DFT results

TaMnS4 in P2/m; HSE06 (remark: doubtful: it includes the strain energy of another functional's geometry); E_mix (ref. MnS2 and TaS2, both R-3m) -31.35 meV per atom